Simulation summary

Calculations on a bilayer heterojunction with a HfS$_2$ top layer and a polar CuBiP$_2$S$_6$ bottom layer (√3×√3 on 1×1 cells, rotated by 30°, the polar layer strained to fit, as the polar layer's dipole switches from away from HfS2 to toward it) with HSE06-D3(BJ) on r2SCAN+rVV10 geometries (remark: not checked against measurements; probably too large, from the D3 term) yield a ΔE/A of -2.96 meV Å⁻².